First-principles data

formula & case & method & remark & result \\
\hline
solid Fe(C11H16N)2 (C11H16N has SMILES c1cc[c-](CN2CCCCC2)c1) & molecular crystal, space group P21/c, 2 formula units per primitive cell & r2SCAN-D4//rev-vdW-DF2 & the same calculation in rev-vdW-DF2 missed its lab check on differences between like compounds & energy of sublimation in the static-lattice approximation 133.6 kJ/mol; enthalpy of sublimation at 298 K 129.4 kJ/mol; ΔE_disp (D4 part of the static sublimation energy) 86.9 kJ/mol \\
solid Pr(diglyme)(hfac)3 & molecular crystal, P21/c, Z = 4 (primitive cell), ordered model of the disordered structure & PBE0-D4//rev-vdW-DF2 & the same calculation in rev-vdW-DF2 missed its lab check on differences between like compounds & energy of sublimation in the static-lattice approximation 128.6 kJ/mol; estimated sublimation enthalpy ΔH_sub at 298 K (static ΔE_sub − 2RT) 123.6 kJ/mol; ΔE_disp (D4 part of the static sublimation energy) 140.0 kJ/mol \\
sublimation 1/2 Ga2(C6H14NO)2(Me)4(s) → GaC8H20NO(g) (C6H14NO has SMILES CC(C)N([O-])C(C)C) & 1-formula-unit primitive cell of a hypothetical P-1 molecular crystal, packed as in the analogous Al compound & rev-vdW-DF2 & this method missed its lab check on differences between like compounds; this functional's sublimation energies depend on the pseudopotentials & energy of sublimation in the static-lattice approximation 134.5 kJ/mol; enthalpy of sublimation at 298 K 127.9 kJ/mol \\
sublimation 1/2 Nb2(OiPr)8(OMe)2(s) → NbC13H31O5(g) & 1-formula-unit primitive cell of a hypothetical P-1 molecular crystal, packed as in the analogous Ta compound & r2SCAN-D4//rev-vdW-DF2 & the same calculation in rev-vdW-DF2 missed its lab check on differences between like compounds & energy of sublimation in the static-lattice approximation 131.3 kJ/mol; enthalpy of sublimation at 298 K 127.4 kJ/mol \\
solid Mn2(C8H6)(CO)6 (C8H6 has SMILES C1=CC2=CC=CC2=C1) & P-1 phase, molecular solid, 1 formula unit in each primitive cell & r2SCAN+rVV10//rev-vdW-DF2 & the same calculation in rev-vdW-DF2 missed its lab check on differences between like compounds & energy of sublimation in the static-lattice approximation 135.5 kJ/mol; enthalpy of sublimation at 298 K 129.6 kJ/mol \\
vaporization of 1/2 Ni2(C8H20O4Sb)4(s) as NiC16H40O8Sb2(g) & P-1 phase, molecular solid, 1 formula unit in each primitive cell & PBE0-D4//rev-vdW-DF2 & the same calculation in rev-vdW-DF2 missed its lab check on differences between like compounds & energy of sublimation in the static-lattice approximation 202.7 kJ/mol; estimated sublimation enthalpy ΔH_sub at 298 K (static ΔE_sub − 2RT) 197.8 kJ/mol \\
sublimation 1/2 Mg2(hmds)2(C7H12N3)2(s) → MgC13H30N4Si2(g) (C7H12N3 has SMILES C1CN=C2[N-]CCCN2C1) & molecular crystal, space group Pbca, 4 formula units per primitive cell, an ordered model of a disordered crystal & PBE0-D4//rev-vdW-DF2 & the same calculation in rev-vdW-DF2 missed its lab check on differences between like compounds & energy of sublimation in the static-lattice approximation 188.7 kJ/mol; estimated sublimation enthalpy ΔH_sub at 298 K (static ΔE_sub − 2RT) 183.8 kJ/mol \\
solid Nd(C5H4SiMe3)3 (C5H4SiMe3 has SMILES C[Si](C)(C)c1cc[cH-]c1) & molecular crystal, space group Pbca, Z = 8 & r2SCAN-D4//rev-vdW-DF2 & the same calculation in rev-vdW-DF2 missed its lab check on differences between like compounds & energy of sublimation in the static-lattice approximation 128.9 kJ/mol; estimated sublimation enthalpy ΔH_sub at 298 K (static ΔE_sub − 2RT) 124.0 kJ/mol; ΔE_disp (D4 part of the static sublimation energy) 95.0 kJ/mol \\
solid La(C12H19)3 (C12H19 has SMILES Cc1c(C)c(C)[c-](C(C)C)c1C) & molecular crystal, sp. gr. C2/c, Z(primitive) = 4 & r2SCAN+rVV10//rev-vdW-DF2 & the same calculation in rev-vdW-DF2 missed its lab check on differences between like compounds & energy of sublimation in the static-lattice approximation 184.7 kJ/mol; estimated sublimation enthalpy ΔH_sub at 298 K (static ΔE_sub − 2RT) 179.7 kJ/mol \\
solid Er(C9H15O2)3(bipy) (C9H15O2 has SMILES CC(C)C(=O)C=C([O-])C(C)C) & molecular crystal, sp. gr. P-1, Z(primitive) = 4 & r2SCAN-D4//rev-vdW-DF2 & the same calculation in rev-vdW-DF2 missed its lab check on differences between like compounds & energy of sublimation in the static-lattice approximation 170.5 kJ/mol; estimated sublimation enthalpy ΔH_sub at 298 K (static ΔE_sub − 2RT) 165.5 kJ/mol; ΔE_disp (D4 part of the static sublimation energy) 123.3 kJ/mol \\
solid Eu(C4H14NSi2)3(thf)2 (C4H14NSi2 has SMILES C[SiH](C)[N-][SiH](C)C) & molecular crystal, sp. gr. P21/c, Z(primitive) = 4 & rev-vdW-DF2 & this method missed its lab check on differences between like compounds; this functional's sublimation energies depend on the pseudopotentials & energy of sublimation in the static-lattice approximation 172.4 kJ/mol; estimated sublimation enthalpy ΔH_sub at 298 K (static ΔE_sub − 2RT) 167.4 kJ/mol; E_coh (relative to isolated molecules at the in-crystal geometry) 179.1 kJ/mol; molecular relaxation energy (gas-phase minimum minus isolated molecule at its crystal geometry) -6.7 kJ/mol \\
solid Cr(C20H30Si) (C20H30Si has SMILES Cc1c(C)c(C)[c-]([Si](C)(C)[c-]2c(C)c(C)c(C)c2C)c1C) & molecular crystal, space group P-1, 4 formula units per primitive cell & rev-vdW-DF2 & this method missed its lab check on differences between like compounds; this functional's sublimation energies depend on the pseudopotentials & energy of sublimation in the static-lattice approximation 128.9 kJ/mol; estimated sublimation enthalpy ΔH_sub at 298 K (static ΔE_sub − 2RT) 124.0 kJ/mol; E_coh (relative to isolated molecules at the in-crystal geometry) 133.5 kJ/mol; molecular relaxation energy (gas-phase minimum minus isolated molecule at its crystal geometry) -4.5 kJ/mol \\
sublimation In2(C7H16NO2)2(Me)4(s) → In2(C7H16NO2)2(Me)4(g) (C7H16NO2 has SMILES COCCNCC(C)(C)[O-]) & hypothetical P-1 molecular crystal with 2 formula units in the primitive cell, packing taken from the Al analog & r2SCAN+rVV10//rev-vdW-DF2 & the same calculation in rev-vdW-DF2 missed its lab check on differences between like compounds & energy of sublimation in the static-lattice approximation 157.3 kJ/mol; estimated sublimation enthalpy ΔH_sub at 298 K (static ΔE_sub − 2RT) 152.3 kJ/mol \\
solid C10H16N2S4Te (SMILES S=C(S[Te]SC(=S)N1CCCC1)N1CCCC1) & molecular crystal, space group P21/c, 4 formula units per primitive cell & PBE0-D4//rev-vdW-DF2 & the same calculation in rev-vdW-DF2 missed its lab check on differences between like compounds & energy of sublimation in the static-lattice approximation 171.4 kJ/mol; estimated sublimation enthalpy ΔH_sub at 298 K (static ΔE_sub − 2RT) 166.4 kJ/mol; ΔE_disp (D4 part of the static sublimation energy) 159.4 kJ/mol \\
sublimation Cr2(C11H19N2)4(s) → Cr2(C11H19N2)4(g) (C11H19N2 has SMILES CC(C)(C)c1cc(C(C)(C)C)[n-]n1) & molecular crystal, sp. gr. P2/c, Z(primitive) = 4 & r2SCAN-D4//rev-vdW-DF2 & the same calculation in rev-vdW-DF2 missed its lab check on differences between like compounds; the crystal's bond lengths may be wrong, to judge by measurements & energy of sublimation in the static-lattice approximation 168.6 kJ/mol; estimated sublimation enthalpy ΔH_sub at 298 K (static ΔE_sub − 2RT) 163.6 kJ/mol; ΔE_disp (D4 part of the static sublimation energy) 127.6 kJ/mol \\
solid Rh(C10H16)(C5Me5) (C10H16 has SMILES CC1=C(C)C(C)C(C)=C1C) & molecular crystal, space group Pbca, Z = 8 & r2SCAN+rVV10//rev-vdW-DF2 & the same calculation in rev-vdW-DF2 missed its lab check on differences between like compounds & energy of sublimation in the static-lattice approximation 110.9 kJ/mol; estimated sublimation enthalpy ΔH_sub at 298 K (static ΔE_sub − 2RT) 105.9 kJ/mol \\
solid Co(C12H28NP2Se2)2 (C12H28NP2Se2 has SMILES CC(C)P(=[Se])(N=P([Se-])(C(C)C)C(C)C)C(C)C) & molecular crystal, space group P-1, 2 formula units per primitive cell & PBE0-D4//rev-vdW-DF2 & the same calculation in rev-vdW-DF2 missed its lab check on differences between like compounds & energy of sublimation in the static-lattice approximation 182.9 kJ/mol; estimated sublimation enthalpy ΔH_sub at 298 K (static ΔE_sub − 2RT) 178.0 kJ/mol; ΔE_disp (D4 part of the static sublimation energy) 205.7 kJ/mol \\
crystal of (tBuC5H4)2TiCl2 & molecular crystal, P212121, Z = 4 (primitive cell) & rev-vdW-DF2 & this method missed its lab check on differences between like compounds; this functional's sublimation energies depend on the pseudopotentials & energy of sublimation in the static-lattice approximation 145.6 kJ/mol; enthalpy of sublimation at 298 K 140.5 kJ/mol; E_coh (relative to isolated molecules at the in-crystal geometry) 150.9 kJ/mol; molecular relaxation energy (gas-phase minimum minus isolated molecule at its crystal geometry) -5.3 kJ/mol \\
solid Fe(C5H6ClO2)3 (C5H6ClO2 has SMILES CC(=O)C(Cl)=C(C)[O-]) & molecular crystal, sp. gr. C2/c, Z(primitive) = 2 & r2SCAN+rVV10//rev-vdW-DF2 & the same calculation in rev-vdW-DF2 missed its lab check on differences between like compounds & energy of sublimation in the static-lattice approximation 161.3 kJ/mol; estimated sublimation enthalpy ΔH_sub at 298 K (static ΔE_sub − 2RT) 156.3 kJ/mol \\
the sublimation 1/2 Os2(C5Me5)2H4(s) → OsC10H17(g) & molecular crystal, space group P2/c, 2 formula units per primitive cell & PBE0-D4//rev-vdW-DF2 & the same calculation in rev-vdW-DF2 missed its lab check on differences between like compounds & energy of sublimation in the static-lattice approximation 322.8 kJ/mol; enthalpy of sublimation at 298 K 316.2 kJ/mol \\
solid Mn(hmds)2(thf)2 & molecular crystal, sp. gr. P21/c, Z(primitive) = 4 & r2SCAN+rVV10//rev-vdW-DF2 & the same calculation in rev-vdW-DF2 missed its lab check on differences between like compounds & energy of sublimation in the static-lattice approximation 154.5 kJ/mol; estimated sublimation enthalpy ΔH_sub at 298 K (static ΔE_sub − 2RT) 149.5 kJ/mol \\
solid Lu(C8H17N2)3 (C8H17N2 has SMILES CC[N-]C(C)=NC(C)(C)C) & hypothetical P21/c molecular crystal with 4 formula units in the primitive cell, packing taken from the Gd analog & PBE0-D4//rev-vdW-DF2 & the same calculation in rev-vdW-DF2 missed its lab check on differences between like compounds & energy of sublimation in the static-lattice approximation 118.3 kJ/mol; estimated sublimation enthalpy ΔH_sub at 298 K (static ΔE_sub − 2RT) 113.4 kJ/mol; ΔE_disp (D4 part of the static sublimation energy) 150.3 kJ/mol \\
sublimation 1/2 Li2(C10H18N3)2(s) → LiC10H18N3(g) (C10H18N3 has SMILES CN(C)Cc1ccc(CN(C)C)[n-]1) & molecular crystal, sp. gr. P21/c, Z(primitive) = 4 & r2SCAN-D4//rev-vdW-DF2 & the same calculation in rev-vdW-DF2 missed its lab check on differences between like compounds & energy of sublimation in the static-lattice approximation 193.5 kJ/mol; estimated sublimation enthalpy ΔH_sub at 298 K (static ΔE_sub − 2RT) 188.6 kJ/mol \\
solid Au(C12H27P)(C6H9) (C12H27P has SMILES CC(C)(C)P(C(C)(C)C)C(C)(C)C, C6H9 has SMILES [C-]#CC(C)(C)C) & molecular crystal, Pna2₁ (No. 33), 4 formula units per cell & rev-vdW-DF2 & this method missed its lab check on differences between like compounds; this functional's sublimation energies depend on the pseudopotentials & energy of sublimation in the static-lattice approximation 144.8 kJ/mol; enthalpy of sublimation at 298 K 141.4 kJ/mol; E_coh (relative to isolated molecules at the in-crystal geometry) 150.2 kJ/mol; molecular relaxation energy (gas-phase minimum minus isolated molecule at its crystal geometry) -5.5 kJ/mol \\
solid Cr(C10H12O)(CO)3 (C10H12O has SMILES OC1CCCc2ccccc21) & molecular crystal, sp. gr. P21/c, Z(primitive) = 8 & PBE0-D4//rev-vdW-DF2 & the same calculation in rev-vdW-DF2 missed its lab check on differences between like compounds & energy of sublimation in the static-lattice approximation 120.4 kJ/mol; estimated sublimation enthalpy ΔH_sub at 298 K (static ΔE_sub − 2RT) 115.4 kJ/mol; ΔE_disp (D4 part of the static sublimation energy) 102.3 kJ/mol \\
solid-to-gas transition of Mn2(C8H20O4Sb)4 & P-1 phase, molecular solid, 1 formula unit in each primitive cell & rev-vdW-DF2 & this method missed its lab check on differences between like compounds; this functional's sublimation energies depend on the pseudopotentials & energy of sublimation in the static-lattice approximation 260.4 kJ/mol; estimated sublimation enthalpy ΔH_sub at 298 K (static ΔE_sub − 2RT) 255.4 kJ/mol; E_coh (relative to isolated molecules at the in-crystal geometry) 266.6 kJ/mol; molecular relaxation energy (gas-phase minimum minus isolated molecule at its crystal geometry) -6.3 kJ/mol \\
solid Zr(C7H15N2O)4 (C7H15N2O has SMILES CCN(C)C([O-])=NC(C)C) & molecular crystal, space group P21/c, 4 formula units per primitive cell, hypothetical packing copied from the Hf analogue & PBE0-D4//rev-vdW-DF2 & the same calculation in rev-vdW-DF2 missed its lab check on differences between like compounds & energy of sublimation in the static-lattice approximation 145.4 kJ/mol; estimated sublimation enthalpy ΔH_sub at 298 K (static ΔE_sub − 2RT) 140.4 kJ/mol; ΔE_disp (D4 part of the static sublimation energy) 168.1 kJ/mol \\
the sublimation 1/2 Mg2(C9H20NSi)4(s) → MgC18H40N2Si2(g) (C9H20NSi has SMILES C[Si](C)(C)[N-]C1CCCCC1) & molecular crystal, space group P-1, 1 formula unit per primitive cell & rev-vdW-DF2 & this method missed its lab check on differences between like compounds; this functional's sublimation energies depend on the pseudopotentials & energy of sublimation in the static-lattice approximation 207.4 kJ/mol; enthalpy of sublimation at 298 K 201.2 kJ/mol \\
solid Ni(C12H15N2Si)2 (C12H15N2Si has SMILES C[Si](C)(C)[N-]c1cccc2cccnc12) & molecular crystal, sp. gr. C2/c, Z(primitive) = 4 & r2SCAN+rVV10//rev-vdW-DF2 & the same calculation in rev-vdW-DF2 missed its lab check on differences between like compounds & energy of sublimation in the static-lattice approximation 165.8 kJ/mol; estimated sublimation enthalpy ΔH_sub at 298 K (static ΔE_sub − 2RT) 160.8 kJ/mol \\
sublimation Co2(C8H17N2)4(s) → Co2(C8H17N2)4(g) (C8H17N2 has SMILES CC[N-]C(C)=NC(C)(C)C) & molecular crystal, sp. gr. P21/c, Z(primitive) = 4 & rev-vdW-DF2 & this method missed its lab check on differences between like compounds; this functional's sublimation energies depend on the pseudopotentials & energy of sublimation in the static-lattice approximation 177.6 kJ/mol; estimated sublimation enthalpy ΔH_sub at 298 K (static ΔE_sub − 2RT) 172.6 kJ/mol; E_coh (relative to isolated molecules at the in-crystal geometry) 188.5 kJ/mol; molecular relaxation energy (gas-phase minimum minus isolated molecule at its crystal geometry) -10.9 kJ/mol \\
solid C10H14GeN2 (SMILES CC(C)(C)[N]1[Ge][NH]c2ccccc21) & molecular crystal, sp. gr. P-1, Z(primitive) = 16 & rev-vdW-DF2 & this method missed its lab check on differences between like compounds; this functional's sublimation energies depend on the pseudopotentials & energy of sublimation in the static-lattice approximation 99.0 kJ/mol; estimated sublimation enthalpy ΔH_sub at 298 K (static ΔE_sub − 2RT) 94.0 kJ/mol; E_coh (relative to isolated molecules at the in-crystal geometry) 99.9 kJ/mol; molecular relaxation energy (gas-phase minimum minus isolated molecule at its crystal geometry) -0.9 kJ/mol \\
solid V(C9H18N)4 (C9H18N has SMILES CC(C)(C)C(=[N-])C(C)(C)C) & molecular crystal, space group Pnna, 4 formula units per primitive cell & rev-vdW-DF2 & this method missed its lab check on differences between like compounds; this functional's sublimation energies depend on the pseudopotentials & energy of sublimation in the static-lattice approximation 174.5 kJ/mol; estimated sublimation enthalpy ΔH_sub at 298 K (static ΔE_sub − 2RT) 169.6 kJ/mol; E_coh (relative to isolated molecules at the in-crystal geometry) 179.2 kJ/mol; molecular relaxation energy (gas-phase minimum minus isolated molecule at its crystal geometry) -4.6 kJ/mol \\